Within DFT (PBEsol), the Σ3 (552)/(112)[1-10] asymmetric tilt grain boundary in fcc Rh (remark: the same calculation in r2SCAN missed its lab check) is found to have a σ_GB (grain boundary energy) of 0.670 J m-2.
Within ωB97M-V/SMD//B3LYP-D4, the first transition state in the aqueous cleavage of the Si-N bond of Si(NH2)3-NH2 (a cluster model of silicon nitride) by H2SO4 (3 further explicit waters, etchant at 1 mol/L, its parts already together, associative path; at this point: Si-O forms) is found to have a Wiberg index of the scissile Si–N bond to the leaving group of 0.58, an IAO net charge q(Si) of the central atom of 1.75 e, a leaving-nitrogen IAO charge of -0.79 e and a Si-O Wiberg bond order (forming bond) of 0.24.
Within RPBE-D3(0) on r2SCAN+rVV10 geometries, one F atom on free-standing monolayer 1H-MoS2 with O in place of one S of the upper face (where it lands from below) is found to have a net magnetic moment of 1 μ_B.
Within DFT (PBEsol), CaPtSb (space group Pnma) (r2SCAN-relaxed structure, b < a < c) is found to have a Sharvin conductance per unit area through the (001) plane of 0.315 ×10¹⁵ S/m², a Sharvin conductance per unit area through the (100) plane of 0.331 ×10¹⁵ S/m², a Sharvin conductance per unit area through the (010) plane of 0.508 ×10¹⁵ S/m², a Sharvin conductance per unit area through the (110) plane of 0.459 ×10¹⁵ S/m², a Sharvin conductance per unit area through the (101) plane of 0.322 ×10¹⁵ S/m² and a Sharvin conductance per unit area through the (011) plane of 0.469 ×10¹⁵ S/m².
Within transition-state theory on optB88-vdW//r2SCAN+rVV10, tetrakis(dimethylamido)hafnium adsorbed on a full inhibitor layer of bis(dimethylamino)dimethylsilane (bound by SiMe2(NMe2)2 + H* → SiC4H12N* + C2H7N; 2.3 per nm²) on hydroxylated ZrO2(-111) in the monoclinic phase, with 4.5 bridging OH/nm² (1.33 nm² slab cell, gas phase at 10 Pa) (remark: not checked against measurements; the reference layer relaxed to a lower form; with estimated vibrations) is found to have a log10 of the equilibrium site occupancy (fraction of sites) by the intact molecule at 250 °C, neglecting reactions of -8.8.
Within rev-vdW-DF2 with HSE06 band edges, an iron interstitial (Fe(i)) in zinc-blende GaP (atoms exchanged with reservoirs of the pure elements) (remark: a lower state may be missing; not checked against measurements) is found to have a defect formation energy with E_F halfway between the VBM and CBM of 2.65 eV and a most stable charge state with the Fermi level at midgap of 1 e.
Within LC-ωPBE-D3(BJ)/SMD//B3LYP-D4, the reaction in which peracetic acid oxidizes the Ge–Si bond of the SiGe model cluster GeHF2–SiH3 in water (3 extra explicit H2O, [etchant] = 1 M, multistep oxidation pathway) (remark: this method missed its lab check) is found to have a relative Gibbs energy of the pre-reactive complex (25 °C, separated reactants as zero) of 23.9 kJ/mol, a ΔG of the pre-cleavage intermediate measured from the separated reactants at 25 °C of 75.0 kJ/mol, a Gibbs energy of the second transition state relative to the separated reactants (2 Ge-O bonds form, Ge-Si breaks, O-O breaks and 2 H transfers, 25 °C) of 91.8 kJ/mol and a Gibbs free energy of the product complex relative to the separated reactants at 25 °C of -433.0 kJ/mol.
Within ωB97M-V/C-PCM//B3LYP-D4, the aq. reaction producing SiH3(OH) + SiH(OH)(OSiH3)2 from H2O + SiH(OSiH3)3 (1 M undissociated species in pure water, implicit solvent only) (remark: checked against only a few measurements) is found to have a reaction free energy at 25 °C of 6.9 kJ/mol.
Within hybrid DFT (HSE06), Ru substitutional at the Pt site of freestanding single-layer 1T-PtSe2 (remark: a hybrid suits the metal reservoir poorly; not checked against measurements) is found to have a formation energy when neutral (from hcp Ru and fcc Pt) of 1.18 eV.
Within B2GP-PLYP-D3(BJ)//ωB97X-D3(BJ), the gas-phase dissociative ionization e⁻ + SiMe(OEt)3 → SiMe(OEt)2⁺ + OEt + 2 e⁻ (remark: not checked against measurements; a structure keeps a stray imaginary mode) is found to have a thermochemical threshold E_th(0 K) of 10.90 eV.
Within r2SCAN+rVV10, H2 adsorbed on a free sheet of graphene (coverage 0.77 per nm², intact) is found to have a distortion energy of the surface on adsorption of 0.00 eV, an adsorbate contribution to the deformation energy of 0.00 eV, an interaction energy between the distorted adsorbate and distorted surface of -0.05 eV, a nonlocal dispersion component of E_ads of -0.03 eV, an adsorption-induced change in zero-point energy of 0.02 eV and a highest adsorbate harmonic frequency of 4404 cm⁻¹.
Within a collision-limit estimate on PBE0-D3(BJ), the gas-phase reaction ReF6 → ReF5 + F (remark: not checked against measurements; spin-orbit coupling is treated only roughly) is found to have an upper limit of log10 k∞ (k∞ in s⁻¹) at 200 °C of -23.7, an upper limit of log10 k∞ (k∞ in s⁻¹) at 300 °C of -16.5 and an upper limit of log10 k∞ (k∞ in s⁻¹) at 400 °C of -11.4.